Simulation summary

WTa(010) surface [Cmmm], 13.8 Å film | DFT (PBE) | work function φ 4.75 eV
m-HfO2(001) surface, 7.8 Å film | DFT-LDA | electron affinity (EA) 3.43 eV [experimental value: HfO2 (phase not stated): electron affinity = 2.7 eV]